At the r²SCAN+rVV10 level, a wurtzite AlN(0001) capacitor with Ru(0001) electrodes under short-circuit boundary conditions (8 cation planes thick, hcp Ru strained to fit the film, abrupt single-domain model, with 1/3 N removed for each outermost cation at its top interface, polarized toward the top interface, at the interface that the polarization points toward) (remark: not checked against measurements; the film reconstructed here) shows an areal number density of film Al to electrode Ru contacts of 36.0 per nm², a d_min(Al_film–Ru_electrode) of 2.57 Å and a mean separation of film Al and electrode Ru atoms in contact across the interface of 2.60 Å.